First-principles data

When orthorhombic calcium azide (Ca(N3)2) (No. 70) (wavelength: 589) is calculated with HSE06 with independent particles, at long wavelengths, the long-wavelength refractive index (HSE06-IPA) is 1.87 and the long-wavelength birefringence in the independent-particle approximation with HSE06 bands is 0.628.
When monoclinic indium disilicate (In2Si2O7) (No. 12) (wavelength: 589) is calculated with HSE06 with independent particles, at long wavelengths, the long-wavelength refractive index (HSE06-IPA) is 1.72 and the long-wavelength birefringence in the independent-particle approximation with HSE06 bands is 0.059.
We ran HSE06 with independent particles, at long wavelengths on orthorhombic ordered Sc0.5Al0.5N (No. 33) (wavelength: 589) and found that its long-wavelength refractive index (HSE06-IPA) is 2.19 and its long-wavelength birefringence in the independent-particle approximation with HSE06 bands is 0.035.
We ran HSE06 with independent particles, at long wavelengths on tetragonal La2Zr2O5S2 (No. 139) (wavelength: 589) and found that its long-wavelength refractive index (HSE06-IPA) is 2.14 and its long-wavelength birefringence in the independent-particle approximation with HSE06 bands is 0.005.
When tetragonal Ag3Ga3SiSe8 (No. 81) (wavelength: 589) is calculated with HSE06 with independent particles, at long wavelengths, the long-wavelength refractive index (HSE06-IPA) is 2.51 and the long-wavelength birefringence in the independent-particle approximation with HSE06 bands is 0.045.
When orthorhombic gallium vanadate (GaVO4) (No. 63) (wavelength: 168) is calculated with HSE06 with independent particles, at long wavelengths, the long-wavelength refractive index (HSE06-IPA) is 2.01 and the long-wavelength birefringence in the independent-particle approximation with HSE06 bands is 0.092.
We ran HSE06 with independent particles, at long wavelengths on rhombohedral Mg2CdWO6 (No. 146) (wavelength: 589) and found that its long-wavelength refractive index (HSE06-IPA) is 2.01 and its long-wavelength birefringence in the independent-particle approximation with HSE06 bands is 0.046.